Computed values

According to r²SCAN+rVV10, a loss peak (mostly the Si-H stretch of SiH bonded to three Si) in the infrared difference spectrum (after less before, reacting groups only, field normal to the surface, 20 cm-1 line width) of the step Si-H* + Hf(NEtMe)4 → Si-Hf(NEtMe)3* + HNEtMe on hydrogen-terminated silicon (111) with one hydrogen atom on every surface atom (slab model with a cell area of 1.2 nm²) (remark: not checked against measurements; this method's intensities are noisy on Si and Ge, and weak ones by twofold or more; the product may have lower forms) has an IIR lost per cell (one line of equal height) of 77 km/mol. According to r²SCAN+rVV10, a loss peak (mostly the O-H stretch of weakly hydrogen-bonded OH bonded to Si; the lower in wavenumber of 2 such) in the infrared difference spectrum (after less before, reacting groups only, field normal to the surface, 20 cm-1 line width) of the step O-HfCl3* + N2H4 → O-HfCl2(NHNH2)* + HCl (earlier: HfCl4 binds at O-H and loses Cl as HCl) on α-cristobalite SiO2(101) with 4.9 single silanols per nm² (1.6 nm² cell) (remark: not checked against measurements; the product may have lower forms) has an IIR lost per cell (one line of equal height) of 110 km/mol.